{"formula": "amorphous SiO2 with 4.1 OH per nm²", "case": "band of the antisymmetric deformation of CH3 bonded to C (mixed with the bend of CH bonded to two C and Ru; 3 modes per cell) at the reacting site before the step O-H* + O-Ru(EtCp)* → (O)2Ru* + EtCpH (earlier: Ru(EtCp)(dmpd) binds at O-H and loses dmpd as Hdmpd; dmpd = 2,4-dimethylpentadienyl), 1.5 nm² cell", "xc": "r2SCAN+rVV10", "remark": "such values missed their lab check in r2SCAN+rVV10; one small patch, and a learned potential made the glass", "harmonic freq. (intensity-weighted avg.) [1/cm]": 1490, "ω_harm (D in place of H) [1/cm]": 1246}